Simulation summary

Within r2SCAN, tetragonal Ag2AlLaMg [I-4m2] is found to have an abs(C_Q) for Mg of 2.06 MHz, a highest NQR transition frequency for Mg of 0.619 MHz, a principal EFG component V_zz at the Ag site of 5.19 ×10²¹ V/m², a η of the EFG at Ag of 0.12, a principal EFG component V_zz at the Al site of -1.07 ×10²¹ V/m² and a η of the EFG at Al of 0.00.
Within r2SCAN, tetragonal Ir3RuSc4 [I4/mmm] is found to have a formation enthalpy of -1.02 eV per atom.
TlAgPuCl6 [P-31c] was studied in r2SCAN+rVV10, where its hole effective mass in the ab plane equals 2.6 m₀ and its m*_h,∥c equals 2.9 m₀.
Within r2SCAN, monoclinic Ca3N2Sn2 [P21/m] is found to have an average Bader charge of Ca of 1.42 e, an average Bader charge of Sn of -0.30 e and an average Bader charge of N of -1.83 e.
orthorhombic B2GdRu2 [Fddd] was studied in r2SCAN, where its atomic volume equals 14.4 Å³/atom.
triclinic C2H8Li2N10O3 [P-1] was studied in r2SCAN+rVV10, where its B_0 equals 31 GPa.
Within r2SCAN, tetragonal HfMgSc [P4/nmm] is found to have a hyperbolic bandwidth of 0.00 eV and an average interband contribution to Im(ε) in the 800–2500 nm range of 47.
hexagonal PdTbTl [P-62m] was studied in r2SCAN, where its single-crystal elastic constant C11 equals 138 GPa, its single-crystal elastic constant C12 equals 82.9 GPa, its single-crystal elastic constant C13 equals 73.9 GPa, its single-crystal elastic constant C33 equals 110 GPa and its single-crystal elastic constant C44 equals 36.4 GPa.
rhombohedral NaNi2O6Ru [R3] was studied in r2SCAN+U, where its nearest-neighbour bond length d(Ni–O) equals 1.86 Å, its nearest-neighbour bond length d(Ru–O) equals 1.93 Å and its nearest-neighbour bond length d(Na–O) equals 2.18 Å.
monoclinic S2Sb5Se5 [C2/m] was studied in r2SCAN+rVV10, where its total DOS at the Fermi energy calculated with SOC equals 0.19 per eV per atom.
orthorhombic CoLaMg2 [Cmcm] was studied in r2SCAN, where its formation enthalpy equals 0.01 eV per atom.
orthorhombic Co5PtSc6 [Cmmm] was studied in r2SCAN, where its Sc 3d partial density of states at the Fermi level per eV per Sc atom equals 0.31, its Co 3d partial density of states at the Fermi level per eV per Co atom equals 0.13 and its Pt 5d partial density of states at the Fermi level per eV per Pt atom equals 0.074.
Within r2SCAN, Zr2RhAl3 [P63/mmc] is found to have a magnetic moment per atom of 0.35 Bohr magnetons per atom.
Within HSE06, Rb3Tl3GeO8 [R-3m] is found to have a calculated smallest direct band-gap energy E_g,dir of 2.17 eV, a calculated band gap including spin-orbit coupling of 2.06 eV and a calculated smallest same-k valence-to-conduction gap with SOC of 2.17 eV.
hexagonal Rh3Si2Sr [P6/mmm] was studied in r2SCAN, where its nearest-neighbour bond length d(Rh–Si) equals 2.42 Å and its nearest-neighbour bond length d(Sr–Si) equals 3.30 Å.
Within r2SCAN, tetragonal MnNbSi [P4/nmm] is found to have a μ_Nb of -0.08 μ_B, a μ_Mn of 2.29 μ_B and a μ_Si of -0.04 μ_B.